Computed values

At the transition-state theory on optB88-vdW//r2SCAN+rVV10 (no better than guessing on published processes) level, the initial uptake of bis(acetylacetonato)dicarbonylruthenium with no inhibitor on clean (0001) face of ruthenium versus the (0001) face of β-Si<sub>3</sub>N<sub>4</sub> carrying 6.0 OH and 6.0 NH groups per square nanometer (precursor at 10 Pa) (remark: r2SCAN+rVV10 missed its lab check on sticking probabilities; first steps on ideal surfaces, not a film's selectivity; the slab has a lower form; this approach missed its lab check on selectivity; uptake on Ru(0001) may be too high; uptake on hydroxylated Si3N4 may be too low) shows a log10(rate on Ru(0001) / rate on hydroxylated Si<sub>3</sub>N<sub>4</sub>) at 150 °C of 8.9, a log10(rate on Ru(0001) / rate on hydroxylated Si<sub>3</sub>N<sub>4</sub>) at 250 °C of 7.8 and a log10(rate on Ru(0001) / rate on hydroxylated Si<sub>3</sub>N<sub>4</sub>) at 350 °C of 7.5.